Calculated properties

1. CoGeOS in P2₁/m, no. 11: r²SCAN+rVV10 CBM effective mass 1.90 m_e
2. HfPd₆Au₂ in P4₂/mnm, no. 136: r2SCAN average Bader volume of Hf 12.0 Å³, average Bader volume of Pd 15.9 Å³, average Bader volume of Au 17.9 Å³
3. WMoTeSeS2 in P3m1: r²SCAN+rVV10 computed E_gap with SO coupling 0.00 eV
4. Ag₈In₂Ga₃ in P2/m, no. 10: r2SCAN lightness in the CIE L*a*b* color space 90, a* 0.00, CIELAB yellow-blue coordinate b* 1, C* (CIELAB color) 1
5. Mg2ZnGa in P4/mmm: r2SCAN absorption cross section per unit volume of a small sphere in water from 400 to 700 nm 8.8 μm²/μm³, absorption cross section per unit volume of a small sphere in water from 700 to 1350 nm 1.3 μm²/μm³
6. filled skutterudite Co₄SnSb₁₂: r2SCAN average volume per atom 22.4 Å^3/atom
7. Cs₃Bi₂Br₉ perovskite: r²SCAN+rVV10 shifted to the HSE06 gap real part of the refractive index at 589 nm with the electric field perpendicular to c 2.19, n (E ∥ c, λ = 589 nm) 2.20
8. Pb2SnAs2S6 in P-3: r²SCAN + SOC electronic band gap at the r2SCAN+SOC level 0.68 eV
9. CaCu₄Ge₂ in R3̄m, no. 166: r2SCAN absorption cross section per unit volume of a small sphere in water from 400 to 700 nm 28 μm²/μm³, absorption cross section per unit volume of a small sphere in water from 700 to 1350 nm 4.1 μm²/μm³
10. Pd₁₃Cu₃ in Amm2, no. 38: r2SCAN orbital-resolved DOS at EF for Pd 4d (eV⁻¹ per Pd atom) 1.36, orbital-resolved DOS at EF for Cu 3d (eV⁻¹ per Cu atom) 0.42
11. Mg₅Au₃Sn in P6₃/mcm, no. 193: r2SCAN absorption cross section per unit volume of a small sphere in water from 400 to 700 nm 12 μm²/μm³, absorption cross section per unit volume of a small sphere in water from 700 to 1350 nm 1.8 μm²/μm³
12. Sr₃ScV₂O₉ in P3̄m1, no. 164: HSE06 maximum magnitude of the atomic-sphere moment μ(V) 0.71 Bohr magnetons